DFT results

Sr-Ca-Pt compound SrCaPt (Pnma, orthorhombic) by r2SCAN → plasma energy ħω_p 2.46 eV, Fermi-surface rms average of vF 4.73 ×10⁵ m/s, λ × ρ0 39.9 ×10⁻¹⁶ Ω m², min. plasma freq. 2.37 eV, largest intraband plasma frequency 2.51 eV, ρ × λ (best axis) 38.1 ×10⁻¹⁶ Ω m²
Mg3Pd3Sn (Cmmm) by r2SCAN → plasma energy ħω_p 4.95 eV, Fermi-surface rms average of vF 6.87 ×10⁵ m/s, λ × ρ0 15.1 ×10⁻¹⁶ Ω m², min. plasma freq. 3.92 eV, largest intraband plasma frequency 5.61 eV, ρ × λ (best axis) 13.1 ×10⁻¹⁶ Ω m²
Mg-In-Sn compound Mg2InSn3 (P4/mmm, tetragonal) by r2SCAN → plasma energy ħω_p 7.78 eV, Fermi-surface rms average of vF 11.7 ×10⁵ m/s, λ × ρ0 10.1 ×10⁻¹⁶ Ω m², min. plasma freq. 6.11 eV, largest intraband plasma frequency 8.49 eV, ρ × λ (best axis) 8.83 ×10⁻¹⁶ Ω m²
silver chromium telluride AgCr2Te4 (Fd-3m, cubic) by r2SCAN+rVV10 → plasma energy ħω_p 2.65 eV, Fermi-surface rms average of vF 4.32 ×10⁵ m/s, λ × ρ0 33.3 ×10⁻¹⁶ Ω m², spin polarization of the current 2 %
V-Cr compound V5Cr (Cmmm, orthorhombic) by r2SCAN → plasma energy ħω_p 6.20 eV, Fermi-surface rms average of vF 3.90 ×10⁵ m/s, λ × ρ0 5.49 ×10⁻¹⁶ Ω m², min. plasma freq. 5.75 eV, largest intraband plasma frequency 6.96 eV, ρ × λ (best axis) 4.16 ×10⁻¹⁶ Ω m²
V-Fe-Co compound V6FeCo (P4/mmm, tetragonal) by r2SCAN → plasma energy ħω_p 3.74 eV, Fermi-surface rms average of vF 3.57 ×10⁵ m/s, λ × ρ0 15.0 ×10⁻¹⁶ Ω m², min. plasma freq. 3.59 eV, largest intraband plasma frequency 4.03 eV, ρ × λ (best axis) 13.5 ×10⁻¹⁶ Ω m²
Sc2Ir5ZnSi2 (P4/mbm) by r2SCAN → plasma energy ħω_p 3.08 eV, Fermi-surface rms average of vF 4.64 ×10⁵ m/s, λ × ρ0 26.4 ×10⁻¹⁶ Ω m², min. plasma freq. 1.58 eV, largest intraband plasma frequency 4.84 eV, ρ × λ (best axis) 11.5 ×10⁻¹⁶ Ω m²
SbSc4Si (P2_1/m, monoclinic) by r2SCAN → plasma energy ħω_p 1.64 eV, Fermi-surface rms average of vF 1.81 ×10⁵ m/s, λ × ρ0 34.5 ×10⁻¹⁶ Ω m², min. plasma freq. 1.01 eV, largest intraband plasma frequency 2.33 eV, ρ × λ (best axis) 17.3 ×10⁻¹⁶ Ω m²